First-principles data

## zinc-blende BP in F-43m, neutral B vacancy, 32-atom cell, B-rich
LAK results
remark: doubtful: it includes the strain energy of another functional's geometry
energy of formation: 4.85 eV

## Fe2Re2HfMg in Pm, neutral rhenium vacancy (V_Re) (site 3 of 4), 36-atom cell, μi = μi(pure element)
SevenNet-0 (machine-learned potential) results
energy of formation: 1.81 eV

## w-BN in P63mc, neutral Li interstitial, under +1.5% of biaxial strain in the (0001) plane, 48-atom cell, B-rich
WC results
remark: doubtful: it includes the strain energy of another functional's geometry
energy of formation: 6.87 eV

## FeSi-type GaPt, neutral gallium vacancy (V_Ga), in the gallium-rich limit, using a cell of 32 atoms
DFT-r2SCAN results
remark: doubtful: it includes the strain energy of another functional's geometry
energy of formation: 2.16 eV

## ordered Si0.5Ge0.5 in Imm2, neutral silicon vacancy (V_Si), in the germanium-rich limit, using a cell of 32 atoms
RPBE results
remark: doubtful: it includes the strain energy of another functional's geometry
energy of formation: 2.33 eV

## PbSi4C5 in R3m, neutral silicon vacancy (V_Si) (site 4 of 4), 30-atom cell, μi = μi(pure element)
vdW-DF-C09 results
remark: doubtful: it includes the strain energy of another functional's geometry
energy of formation: 7.56 eV

## Zr6CN5 in P-3m1, neutral zirconium vacancy (V_Zr) (site 3 of 3), 36-atom cell, μi = μi(pure element)
DFT-r2SCAN results
remark: doubtful
energy of formation: 3.00 eV

## ordered Sc0.75In0.125Al0.125N in Pmmm, neutral scandium vacancy (V_Sc) (site 3 of 3), 32-atom cell, μi = μi(pure element)
DFT-PBE results
energy of formation: 8.57 eV

## TaSiC2 in P3m1, neutral carbon vacancy (V_C) (site 6 of 6), 36-atom cell, μi = μi(pure element)
DFT (LDA) results
remark: doubtful: it includes the strain energy of another functional's geometry
energy of formation: 1.45 eV

## ordered Sn1.5Ge1.5N4 in R-3m, neutral germanium vacancy (V_Ge) (6-fold site), 28-atom cell, μi = μi(pure element)
DFT-PBEsol results
remark: doubtful
energy of formation: 7.26 eV

## ordered Sn0.2Ge0.2Si0.6 in R3m, neutral germanium vacancy (V_Ge) (site 1 of 2), 30-atom cell, μi = μi(pure element)
DFT-PBE results
remark: doubtful: it includes the strain energy of another functional's geometry
energy of formation: 2.94 eV

## ordered In0.5Al0.5P in P3m1, neutral aluminum vacancy (V_Al) (site 1 of 2), 32-atom cell, μi = μi(pure element)
DFT-PBE results
remark: doubtful
energy of formation: 4.58 eV

## TiWTa2Si4 in Pmm2, neutral tantalum vacancy (V_Ta) (next to 6 Si, 2 Ta and 4 W), 32-atom cell, μi = μi(pure element)
DFT-PBEsol results
energy of formation: 2.33 eV

## ordered Ga0.5Al0.5As0.5Sb0.5 in R3m, neutral aluminum vacancy (V_Al), 28-atom cell, μi = μi(pure element)
MACE-MPA-0 (machine-learned potential) results
energy of formation: 1.56 eV

## GaIn2N3 in P3m1, neutral nitrogen vacancy (V_N) (site 2 of 6), 36-atom cell, μi = μi(pure element)
DFT-PBE results
remark: doubtful: it includes the strain energy of another functional's geometry
energy of formation: 0.94 eV

## Re2N in P63/mmc, neutral N interstitial, 24-atom cell, N-rich
DFT-PBE results
remark: doubtful: it includes the strain energy of another functional's geometry
energy of formation: 2.85 eV

## ordered InP0.5As0.5 in R3m, neutral phosphorus vacancy (V_P) (site 2 of 2), 32-atom cell, μi = μi(pure element)
DFT-PBE results
energy of formation: 2.23 eV

## Hf3S2Se3Te in P3m1, neutral tellurium vacancy (V_Te), 36-atom cell, μi = μi(pure element)
PBE+D3(BJ) results
energy of formation: 2.99 eV

## ordered Ge0.1Si0.9 in Cm, neutral silicon vacancy (V_Si) (site 9 of 9), in the silicon-rich limit, using a cell of 30 atoms
MACE-MPA-0 (machine-learned potential) results
energy of formation: 2.11 eV

## ordered Mg0.4Zn0.6O in Imm2, neutral oxygen vacancy (V_O) (site 1 of 3), 30-atom cell, μi = μi(pure element)
DFT-PBEsol results
energy of formation: 4.84 eV

## MoTiS2Se2 in P3m1, neutral sulfur vacancy (V_S) (next to 3 Ti), 24-atom cell, μi = μi(pure element)
PBE+D3(BJ) results
energy of formation: 2.29 eV

## Al6Sb5As in Pm, neutral antimony vacancy (V_Sb) (site 2 of 5), 24-atom cell, μi = μi(pure element)
DFT (LDA) results
remark: doubtful: it includes the strain energy of another functional's geometry
energy of formation: 3.80 eV

## KLiTa2O6 in Pmm2, neutral H interstitial, 30-atom cell, from the pure elements
DFT-PBEsol results
energy of formation: 0.49 eV

## YSc3InN5 in Cm, neutral N vacancy (next to 2 In and 4 Sc), 30-atom cell, from the pure elements
DFT-PBEsol results
energy of formation: 2.31 eV

## ordered Zr0.5Ti0.5HfCN in P4/mmm, neutral carbon vacancy (V_C), 32-atom cell, μi = μi(pure element)
PET-MAD-S 1.6 (machine-learned potential) results
energy of formation: 1.81 eV

## SnGe5 in P3m1, neutral hydrogen at an interstitial site (H_i), in the germanium-rich limit, using a cell of 24 atoms
DFT-r2SCAN results
remark: doubtful: it includes the strain energy of another functional's geometry
energy of formation: 1.25 eV

## alpha-quartz GeO2 in P3221, neutral Ge vacancy, 27-atom cell, Ge-rich
PET-OMat-S+D3(BJ) (machine-learned potential) results
energy of formation: 11.70 eV

## Al5GaSb6 in P3m1, neutral aluminum self-interstitial (Al_i), 48-atom cell, μi = μi(pure element)
DFT (LDA) results
remark: doubtful
energy of formation: 1.43 eV

## CsGaS2-mC16 in C2/c, neutral S vacancy, 32-atom cell, from the pure elements
MACE-MPA-0 (machine-learned potential) results
energy of formation: 2.42 eV

## Pb4SSe2Te in Pmm2, neutral Te-on-S antisite, 32-atom cell, from the pure elements
DFT-PBEsol results
energy of formation: 0.24 eV

## In7P2As5 in R3m, neutral arsenic vacancy (V_As) (site 2 of 5), 42-atom cell, μi = μi(pure element)
r2SCAN+D3(BJ) results
remark: doubtful: it includes the strain energy of another functional's geometry
energy of formation: 3.06 eV

## ZnMg3S3O in Amm2, neutral magnesium-on-zinc antisite defect (Mg_Zn), 32-atom cell, μi = μi(pure element)
LAK results
remark: doubtful: it includes the strain energy of another functional's geometry
energy of formation: -0.99 eV